Computed values

[r2SCAN+rVV10] C12H14N4O4Zn in C2/c: gap slope with pressure = -63.6 meV/GPa, computed gap slope with log volume = 1.06 eV, computed least direct gap slope with log volume = 0.95 eV, hydrostatic bulk modulus = 16.6 GPa
[r2SCAN+U] KCoPO4·H2O in Pc: Neel temperature = 4.1 K, mean field temperature = 10 K, Curie Weiss temperature = -9.3 K, magnon bandwidth = 1.9 meV, fastest magnon speed = 1.2 km/s